crystal, symmetry, functional, result
Pu₃Ga, "Pm-3m, #221", r2SCAN, size of the spin moment per plutonium atom with spin-orbit interaction included 5.18 μB; size of the spin moment per gallium atom with spin-orbit interaction included 0.23 μB; total spin mag. moment incl. SO coupling 16.92 μB per formula unit
hexagonal Al₄SiC₄, -, r2SCAN, energy separation between the two highest valence bands 0.00 eV